Computed values

Crystal  Case  Theory  Remark  Result
clean Si(001)-2×1  reaction GeH4(g) → GeH3* + H* (dissociative adsorption) at facing atoms of two dimer rows (bare Si and bare Si), 2.36 nm² cell  transition-state theory on r²SCAN+rVV10  this method missed its lab check on barriers; a state with two lone dangling bonds may have a lower, spin-polarized form  log10 of the rate of crossing the barrier in s⁻¹ (from the gas at 1 Torr, per free site, 800 °C) 4.3; log10 of the rate of crossing the barrier in s⁻¹ (from the gas at 1 Torr, per free site, 1000 °C) 4.1
clean Ge(001)-2×1 whose outermost atomic layer is Si  reaction SiH2Cl2(g) → SiH2Cl* + Cl* (dissociative adsorption; the two halves go to the two atoms of one dimer) at whichever two nearby dimer atoms give the lowest path (bare Si and bare Si), 2.56 nm² slab cell  transition-state theory on RPBE//r²SCAN+rVV10  r2SCAN+rVV10 missed its lab check on barriers  log10 of the rate of crossing the barrier in s⁻¹ (from the gas at 1 Torr, per free site, 300 °C) -1.5; log10 of the rate of crossing the barrier in s⁻¹ (from the gas at 1 Torr, per free site, 400 °C) -1.1; log10 of the rate of crossing the barrier in s⁻¹ (from the gas at 1 Torr, per free site, 500 °C) -0.8
hydroxylated α-cristobalite SiO2(101) surface with a single-silanol density of 4.9 OH/nm²  etch step (*CH2)2(*O)SiF + HF(g) → (*CH2)(*O)SiF2 + *CH3 (HF breaking the Si-C back bond; CH2 in place of two of the site's O neighbours), lateral cell area of 1.63 nm²  transition-state theory on r²SCAN+rVV10  this method missed its lab check on barriers  log10 of the rate of crossing the barrier in s⁻¹ (from the gas at 1 Torr, per free site, 250 °C) -11.4; log10 of the rate of crossing the barrier in s⁻¹ (from the gas at 1 Torr, per free site, 600 °C) -5.8; log10 of the rate constant of crossing the barrier in s⁻¹ (from the adsorbed state, 25 °C) -22.8; log10 of the rate constant of crossing the barrier in s⁻¹ (from the adsorbed state, 250 °C) -7.8; log10 of the rate constant of crossing the barrier in s⁻¹ (from the adsorbed state, 600 °C) 0.2
clean (001) surface of germanium with 2×1 periodicity  reaction SiH4(g) → SiH3* + H* (dissociative adsorption) at neighbouring atoms of two dimers in one row (bare Ge and bare Ge), 2.56 nm² slab cell  transition-state theory on RPBE//r²SCAN+rVV10  r2SCAN+rVV10 missed its lab check on barriers; a lower path may exist  log10 of the rate of crossing the barrier in s⁻¹ (from the gas at 1 Torr, per free site, 300 °C) -3.4; log10 of the rate of crossing the barrier in s⁻¹ (from the gas at 1 Torr, per free site, 400 °C) -2.5; log10 of the rate of crossing the barrier in s⁻¹ (from the gas at 1 Torr, per free site, 500 °C) -1.7
otherwise clean GaAs(110) surface  reaction AsH3(g) + CH3* → AsH2* + CH4(g) (exchange with a surface group; the molecule's H atom bonds to the surface group's C atom, and the rest of the molecule stays on the surface) at a surface Ga atom, H on an adjacent As, 1.35 nm² surface cell  transition-state theory on RPBE//r²SCAN+rVV10  not checked against measurements; the barrier may be largely the molecule's release from another site  log10 of the rate of crossing the barrier in s⁻¹ (from the gas at 1 Torr, per free site, 400 °C) -10.7; log10 of the rate of crossing the barrier in s⁻¹ (from the gas at 1 Torr, per free site, 550 °C) -8.4; log10 of the rate of crossing the barrier in s⁻¹ (from the gas at 1 Torr, per free site, 700 °C) -6.7
β-Si3N4(0001) with 6.0 NH2 and 6.0 NH per nm²  etch step (*N)SiF3 + MeOH(g) → *NH + SiF3(OCH3)(g) (MeOH breaking the last Si-N back bond; once the site has reacted with 2 HF; the site also has a dative bond), 1.50 nm² cell  transition-state theory on RPBE//r²SCAN+rVV10  r2SCAN+rVV10 missed its lab check on barriers; the reference surface relaxed to a lower form  log10 of the rate of crossing the barrier in s⁻¹ (from the gas at 1 Torr, per free site, 25 °C) -17.8; log10 of the rate of crossing the barrier in s⁻¹ (from the gas at 1 Torr, per free site, 250 °C) -9.8; log10 of the rate of crossing the barrier in s⁻¹ (from the gas at 1 Torr, per free site, 600 °C) -5.4
otherwise hydrogen-terminated 4H-SiC(000-1) surface with steps one bilayer high  reaction N2(g) → N2* (addition to dangling bonds; one N atom bonds to each site) at an atom of a step's edge and the lower terrace's nearest (bare Si and bare C), 2.62 nm² slab cell  transition-state theory on r²SCAN+rVV10  this method missed its lab check on barriers; a barrierless path may exist  log10 of the rate of crossing the barrier in s⁻¹ (from the gas at 1 Torr, per free site, 1100 °C) 4.2; log10 of the rate of crossing the barrier in s⁻¹ (from the gas at 1 Torr, per free site, 1350 °C) 4.3; log10 of the rate of crossing the barrier in s⁻¹ (from the gas at 1 Torr, per free site, 1600 °C) 4.4
(0001) surface of fluorinated α-Al2O3, 15.3 F atoms/nm²  ligand transfer F* + SiCl3(CH3) → Cl* + SiFCl2(CH3), which hands Cl to a top Al atom (originally bonded to 3 O and 3 F), lateral cell area of 1.37 nm²  transition-state theory on HSE06-D3(BJ)//r²SCAN+rVV10  r2SCAN+rVV10 missed its lab check on barriers; a higher saddle may lie on the way; a surface atom is also pulled from its site  log10 of the rate of crossing the barrier in s⁻¹ (from the gas at 1 Torr, per free site, 150 °C) -31.3; log10 of the rate of crossing the barrier in s⁻¹ (from the gas at 1 Torr, per free site, 250 °C) -25.0; log10 of the rate of crossing the barrier in s⁻¹ (from the gas at 1 Torr, per free site, 350 °C) -20.7; log10 of the rate constant of crossing the barrier in s⁻¹ (from the adsorbed state, 150 °C) -24.7; log10 of the rate constant of crossing the barrier in s⁻¹ (from the adsorbed state, 250 °C) -17.6; log10 of the rate constant of crossing the barrier in s⁻¹ (from the adsorbed state, 350 °C) -12.8